Computed values

When Y2IrAs (space group No. 38) is calculated with r2SCAN, the E_f is -1.2 eV/atom.
We ran r2SCAN on Mn2Ni5Al (space group Fmmm) and found that its E_f is -0.3 eV/atom.
When LaRhSn3 (space group I4mm) is calculated with r2SCAN, the E_f is -0.7 eV/atom.
When YMoN3 (space group No. 26) is calculated with r2SCAN, the E_f is -1.1 eV/atom.
We ran r²SCAN+rVV10 on KEu2Cl6 (space group No. 162) and found that its E_f is -2.6 eV/atom.
We ran r²SCAN+U on NaAg2PuCl6 (space group R-3) and found that its E_f is -1.6 eV/atom.
We ran r²SCAN+U on K2Sr3Mn2(P2O7)3 (space group No. 4) and found that its E_f is -2.8 eV/atom.
We ran r2SCAN on Sr2CaPt4In3 (space group P-4m2) and found that its E_f is -0.8 eV/atom.
We ran r²SCAN+U+rVV10 on KNa2VBr6 (space group No. 146) and found that its E_f is -1.5 eV/atom.
When K4ICl3 (space group Cmmm) is calculated with r²SCAN+rVV10, the E_f is -2.1 eV/atom.
When FeRuRhGa (space group No. 216) is calculated with r2SCAN, the E_f is -0.4 eV/atom.
When Mn3Fe5 (space group Cmmm) is calculated with r2SCAN, the E_f is 0.1 eV/atom.